At the HSE06+D3(BJ) level, MgSnO2 in Imma (Imm2 order) (remark: doubtful: it includes the strain energy of another functional's geometry) shows an E − E(Imma ordering) of 0.006 meV/atom.